First-principles data

GFN1-xTB (tight binding) predicts that a neutral vacant Se site (site 1 of 3) in NbS$_{2}$Se$_{6}$W$_{3}$ (Imm2, orthorhombic) (24-atom cell) has an electronic density of states near the Fermi level (within about 0.4 eV) of 0.219 states/eV per atom.

r2SCAN meta-GGA gives Sn substituting for Ge (next to 2 Co and 4 Fe) in Fe5CoGe6 (P2/m) (1 in 12) (remark: doubtful: the cells may be in different spin or electronic states, so their differences needn't come from the stated change) an electronic density of states near the Fermi level (within about 0.4 eV) of 0.597 states/eV per atom, a spin polarisation near the Fermi level of -18.34 %, a total spin magnetic moment of the cell of 25.8 Bohr magnetons and a largest local magnetic moment (spin contribution) of 2.514 Bohr magnetons.

vdW-DF2 predicts that a neutral native Au interstitial in AgAu$_{2}$SrZn$_{2}$ (P-3m1, trigonal) (36-atom cell) has an electronic density of states near the Fermi level (within about 0.4 eV) of 0.377 states/eV per atom.

rMS-RPBEl gives a neutral O vacancy (site 2 of 4) in MgFeCr4O8 (Imm2) (28-atom cell) an electronic density of states near the Fermi level (within about 0.4 eV) of 0.116 states/eV per atom, a spin polarisation near the Fermi level of -94.27 %, a total spin magnetic moment of the cell of 8 Bohr magnetons and a largest local magnetic moment (spin contribution) of 3.512 Bohr magnetons.

DFT (PBEsol) predicts that a neutral vacant Au site (site 1 of 3) in Au$_{5}$MnZn$_{2}$ (Pbam, orthorhombic) (32-atom cell) has an electronic density of states near the Fermi level (within about 0.4 eV) of 0.395 states/eV per atom, a spin polarisation near the Fermi level of -18.64 %, a total spin magnetic moment of the cell of 15.67 Bohr magnetons and a largest local magnetic moment (spin contribution) of 3.878 Bohr magnetons.

DFT (PBEsol) predicts that substitutional Mn on the Cu site (site 1 of 3) in AuCu$_{6}$Sn$_{5}$ (P-6m2, hexagonal) (1 in 18) has an electronic density of states near the Fermi level (within about 0.4 eV) of 0.402 states/eV per atom, a spin polarisation near the Fermi level of -7.11 %, a total spin magnetic moment of the cell of 3.011 Bohr magnetons and a largest local magnetic moment (spin contribution) of 2.834 Bohr magnetons.

HSE06 hybrid DFT predicts that VZn5Pt3 (Imm2) has an electronic density of states near the Fermi level (within about 0.4 eV) of 0.277 states/eV per atom, a spin polarisation near the Fermi level of -2.51 % and a largest local magnetic moment (spin contribution) of 2.332 Bohr magnetons.

HSE12 predicts that substitutional Cl on the C site (site 2 of 2) in C$_{4}$NTi$_{5}$ (R-3m, rhombohedral) (1 in 16) has an electronic density of states near the Fermi level (within about 0.4 eV) of 0.183 states/eV per atom.

r2SCAN meta-GGA predicts that a neutral Y-on-Al antisite in AlMgY$_{2}$ (P4/mmm, tetragonal) (32-atom cell) has an electronic density of states near the Fermi level (within about 0.4 eV) of 0.804 states/eV per atom.

r2SCAN meta-GGA gives substitutional Ag on the Pd site in In$_{3}$Pd$_{2}$ (P-3m1, trigonal) (1 in 12) an electronic density of states near the Fermi level (within about 0.4 eV) of 0.255 states/eV per atom.

DFT-LDA predicts that A15 Mo$_{3}$Sn (Pm-3n, cubic) has an electronic density of states near the Fermi level (within about 0.4 eV) of 0.591 states/eV per atom.

r2SCAN meta-GGA gives As$_{8}$CdGe$_{2}$Pb$_{2}$Zn$_{3}$ (C2, monoclinic) an electronic density of states near the Fermi level (within about 0.4 eV) of 0.124 states/eV per atom and an energy relative to the composition-weighted average of Zn$_{2}$GePbAs$_{4}$ and Cd$_{2}$GePbAs$_{4}$ in their I-42m forms of 4.261 meV/atom.